* alpha-Al2O3 in R-3c, La on Al's site next to Zn on Al's site, charge 0, spin 1/2, about C1 symmetry: HSE06 N↑ − N↓ summed over all Al atoms -0.01 electrons, N↑ − N↓ summed over all La atoms 0.03 electrons, N↑ − N↓ summed over all O atoms 0.99 electrons, N↑ − N↓ summed over all Zn atoms 0.00 electrons